First-principles data

formula	case	method	remark	result
a-InGaZnO4 functionalized with OH at 6.9 groups/nm²	C atom (bonded to 2 H and C, and to Ga of the surface) of intact adsorbed C2H4, surface concentration Γ = 0.86 nm⁻²	PBEsol ΔSCF on r2SCAN+rVV10 geometries	its lab check passed, but had no case like this; one small patch, and a learned potential made the glass; the surface is metastable, as it has a lower form; a bond of the surface opens	core-level C 1s binding energy (from the vacuum level of the adsorbate-free surface, calibrated to one measured line) 288.74 eV
adsorbate-free Ru (0001) facet	C atom (in C6H18HfN3; bonded to 3 H and N; C-N 1.44 Å) of the adsorbed product of the step Hf(NMe2)4 → Hf(NMe2)3* + NMe2*, surface concentration Γ = 0.99 nm⁻²	PBEsol ΔSCF on r2SCAN+rVV10 geometries	its lab check passed, but had no case like this; the product may have lower forms; the hole is probably overscreened in this small cell; a charge-transfer final state, so the main line may lie higher	core-level C 1s binding energy (from the Fermi level, calibrated to one measured line) 285.62 eV